- reaction Al(CH3)3* → Al(CH3)2* + CH3* on Al-terminated RuAl(100) precovered with 2.5 (EtCp) per nm², slab cell with a surface area of 1.61 nm²: rev-vdW-DF2 (remark: this method missed its lab check on clean surfaces' barriers; the barrier may be far too high, as the path may not begin at the reactant's lowest pose; the saddle has no imaginary mode on a rigid slab; the layer rearranges into a higher form than its reference, and a lower one may exist; the search may have missed a lower arrangement of the layer) activation barrier from the adsorbed reactant 0.83 eV
- elementary step Mo((CH₃)₃CN)2Cl₂* → Mo((CH₃)₃CN)Cl₂* + (CH₃)₃CN* on an Cl-precovered (6.8 nm⁻²) Mo(110) slab, slab cell with a surface area of 1.75 nm²: RPBE//rev-vdW-DF2 (remark: a ligand has nearly left the adsorbed molecule; the reactant is unbound in this method, so this means little) activation barrier from the adsorbed reactant 1.01 eV
- loss of one H atom from adsorbed H₂O₂ to the Rh(111) surface, leaving OOH* and H*, at a CH₂CHCH₂ precoverage of 3.0 per nm², slab cell with a surface area of 1.01 nm²: rev-vdW-DF2 (remark: this method missed its lab check on clean surfaces' barriers; a reactant or product has no intact minimum) activation barrier from the adsorbed reactant 0.47 eV
- reaction Ru(Me-amd)2(CO)2* → Ru(CH3NC(CH3)NCH2)(Me-amd)(CO)2* + H* on Ru(0001) precovered with 7.5 O per nm², 1.59 nm² cell, Me-amd: N,N'-dimethylacetamidinate: optB88-vdW//rev-vdW-DF2 (remark: the same calculation in rev-vdW-DF2 missed its lab check on clean surfaces' barriers) activation barrier from the adsorbed reactant 0.55 eV, energy of the transition state relative to the gas-phase reactant -2.91 eV
- F–H bond cleavage in HF* on Si-terminated tetragonal MoSi₂(112) precovered to 9.7 F per nm², slab cell with a surface area of 1.24 nm²: rev-vdW-DF2 (remark: this method missed its lab check on clean surfaces' barriers; the surface itself rearranges; may include a further rebuilding of the surface) activation barrier from the adsorbed reactant 0.65 eV, reverse activation barrier from the separately adsorbed products 1.37 eV, energy of the transition state relative to the gas-phase reactant 0.34 eV, energy of the transition state less that on the clean surface, both relative to the gas 0.25 eV
- COH(ads) → CO(ads) + H(ads) on Al-terminated D023-ZrAl₃(110): optB88-vdW//rev-vdW-DF2 (remark: the same calculation in rev-vdW-DF2 missed its lab check) activation barrier from the adsorbed reactant 0.52 eV
- CH₂CNCH(a) → CH₂CN(a) + CH(a), CoSi₂(110), Co/Si termination: rev-vdW-DF2 (remark: this method missed its lab check) activation barrier from the adsorbed reactant 1.17 eV
- dissociation of adsorbed Al(CH₃)₂ into adsorbed Al(CH₃) and CH₃ on the (101) surface of θ-CuAl₂, Al/Cu-terminated: r2SCAN+rVV10//rev-vdW-DF2 (remark: the same calculation in rev-vdW-DF2 missed its lab check) activation barrier from the adsorbed reactant 0.32 eV
- surface decomposition of AlH₂Cl* to AlHCl* + H* on the Al termination of Ni₂Al₃(101̄1): r2SCAN+rVV10//rev-vdW-DF2 (remark: the same calculation in rev-vdW-DF2 missed its lab check) activation barrier from the adsorbed reactant 0.38 eV, energy of the transition state relative to the gas-phase reactant -2.10 eV
- reaction Sc(acac)3* → Sc(CH3C(O)CHC(CH2)O)(acac)2* + H* on Al/Sc-terminated Al3Sc(111) precovered with 10.3 Sc per nm², 2.03 nm² cell, acac: acetylacetonate: RPBE//rev-vdW-DF2 (remark: the surface itself rearranges; it may split as it lands) activation barrier from the adsorbed reactant 0.70 eV
- reaction Ni(Me-amd)* → Ni(CH3NC(CH3)NCH2)* + H* on Al-terminated NiAl(100), Me-amd: N,N'-dimethylacetamidinate: RPBE//rev-vdW-DF2 (remark: the barrier may be too low, as DFT didn't follow the whole path) activation barrier from the adsorbed reactant 0.66 eV
- SiH₂Cl* → SiHCl* + H* on Si/Ti-terminated Ti₅Si₃(0001): r2SCAN+rVV10//rev-vdW-DF2 (remark: the same calculation in rev-vdW-DF2 missed its lab check; run without spin, with rev-vdW-DF2's change with spin added; the program warned about an electronic state) activation barrier from the adsorbed reactant 0.53 eV